{"compound": "LaThPN4", "space_group": "P21/m", "method": "r²SCAN+rVV10", "net magnetic moment μ [μB/atom]": 0.00}
{"compound": "ZrCl2", "space_group": "C2/m", "method": "r²SCAN+D4", "enthalpy of formation [eV per atom]": -1.90, "lab value": "ZrCl2 (phase not stated): formation enthalpy -124.3 kcal/mol (298 K)"}
{"compound": "Ti5Sn2S12", "space_group": "C2/m", "method": "hybrid DFT (HSE06)", "theoretical band gap [eV]": 0.37}
{"compound": "NbMo2Rh", "space_group": "P42/mmc", "method": "DFT (r2SCAN)", "mean atomic volume [Å³ per atom]": 15.8}
{"compound": "TlTaF6", "space_group": "R-3m", "method": "hybrid DFT (HSE06)", "theoretical lowest direct bandgap [eV]": 7.00, "mass per unit volume [g/cm³]": 5.57, "ΔE vs. competing phases [meV/atom]": 9}
{"compound": "AcBr3", "space_group": "P63/m", "method": "r²SCAN+rVV10", "enthalpy of formation [eV per atom]": -2.40}
{"compound": "V6GaP", "space_group": "Pm-3", "method": "DFT (PBE)", "net magnetic moment μ [μB/atom]": 0.00}
{"compound": "KRuO4F", "space_group": "R3", "method": "GW (G₀W₀@HSE06)", "theoretical band gap [eV]": 4.88}